Compound	Space group	Case	Theory	Remark	Result
Br₄ClI₃	Imm2	-	rev-vdW-DF2	-	formation energy -0.4 eV per atom
CrPt₁₂V₃	Im3̄m	-	SCAN+rVV10	-	density of states within about 0.4 eV of the Fermi level 0.872 states/eV per atom; spin polarisation near the Fermi level 51.56 %; largest spin moment on one atom 3.379 μB
C₂CuNZr₄	R3̄m	neutral C vacancy (V_C), 32-site supercell	optPBE-vdW	doubtful: the cells may differ in a second way, such as a distortion that only some of them made, so their differences needn't come from the stated change	density of states within about 0.4 eV of the Fermi level 0.529 states/eV per atom
Bi₂ClInS₄ (010)	C2/m	9.7 Å thin film	r²SCAN+rVV10	doubtful: it includes the strain energy of another functional's geometry	surface energy 0.6 J/m²
C15 Mo₂Zr	-	substitutional Sc on the Zr site (Sc_Zr), 1/8 substitution	DFT-r2SCAN	-	density of states within about 0.4 eV of the Fermi level 0.619 states/eV per atom
BaBi₂Sn (010)	Cmcm	12.3 Å thin film	DFT-HSE06	-	theoretical band gap 0.0 eV
Al₂N₈Sn₃Zn₃	Pm	substitutional Ge on the Sn site (Ge_Sn) (site 1 of 3), 1/6 substitution	DFT-PBEsol	-	substitution energy -1.0 eV
Zr2InAl	Pmmm	-	PET-OMat-S (machine-learned potential)	without LO-TO splitting	highest zone-center phonon frequency 257 cm⁻¹
Ag₂GeMgO₄	I4̄	-	MACE-MPA-0 (machine-learned potential)	-	formation energy -1.5 eV per atom
InPd₃	Pm3̄m	substitutional Sr on the In site (Sr_In), 1/8 substitution	r²SCAN+SOC	-	substitution energy 0.5 eV
BaPt4Al4	I4/m	(001) surface, 9.2 Å film	DFT-PBEsol	-	work function 4.5 eV
LaPb₂Ru₂Si₂Y	P1̄	-	r²SCAN+rVV10	-	volume 21 Å³ per atom